Y$_2$Sc$_4$O$_9$ (R3), neutral Va$_{\mathrm{Sc}}$ center (5-fold site), supercell size: 60 atoms; DFT-PBE; M$_{tot}$ per cell 1 μ_B; highest spin moment of any atom 0.468 μ_B
orthorhombic SnAg$_3$, (100) face, 9.8 Å slab; DFT-PBE; mean nearest-neighbor separation 2.963 Å; slab thickness between the outermost nuclei 7.404 Å; shortest nearest-neighbor distance 2.941 Å
Ge$_2$SiCN$_4$O$_2$ (P1); PBE+D3(BJ); enthalpy of formation -0.6 eV/atom
Ga4As3Sb (R3m), neutral Sb vacancy, 32-atom cell; DFT-PBE (remark: doubtful); M$_{tot}$ per cell 0.472 μ_B; highest spin moment of any atom 0.050 μ_B
SnSi$_2$Ge$_3$ (Imm2), (010) face, 6.1 Å thick hydrogen-passivated film; DFT-PBE; computed energy gap 0.9 eV
Pb$_2$SnGe$_3$Se$_6$, freestanding sheet; PBE+SOC (remark: doubtful: it includes the strain energy of another functional's geometry); enthalpy of formation -0.3 eV/atom
AlGa$_3$N$_2$P$_2$ (Cm); DFT-r2SCAN; mean atomic volume 15 Å³ per atom
Al$_2$NbTi$_3$C$_2$ (P3m1), S$_{\mathrm{C}}$ center (next to 3 Nb and 3 Ti), site fraction 1/8; DFT-PBE; lattice parameter a 3.103 Å; lattice constant c 13.88 Å; mean dopant–neighbour distance over the 6 closest atoms 2.297 Å; relative variation of the volume per atom 2.329 %